First-principles data

r2SCAN+rVV10 run on Sc2Ge3Br12 (P-31m, trigonal) finished: volumetric mass density = 4.17 g cm⁻³, E_compound − E_competing phases = 12 meV per atom, atomisation energy per atom = 3.46 eV per atom
r2SCAN+rVV10 run on rock-salt ScSb (Fm-3m) finished: volumetric mass density = 5.50 g cm⁻³, E_compound − E_competing phases = -199 meV per atom, atomisation energy per atom = 4.64 eV per atom, electronic density of states at the Fermi level N(E_F) = 0.15 per eV per atom; vs experiment: cohesive energy 774 kJ/mol (heats of formation)
DFT-r2SCAN run on TaInAl2 (I4/mmm, tetragonal) finished: volumetric mass density = 8.34 g cm⁻³, E_compound − E_competing phases = 167 meV per atom, atomisation energy per atom = 4.48 eV per atom, electronic density of states at the Fermi level N(E_F) = 0.12 per eV per atom
DFT-r2SCAN run on Mn5FeCo6 (Cmmm, orthorhombic) finished: volumetric mass density = 8.26 g cm⁻³, E_compound − E_competing phases = 60 meV per atom, atomisation energy per atom = 4.24 eV per atom, electronic density of states at the Fermi level N(E_F) = 0.71 per eV per atom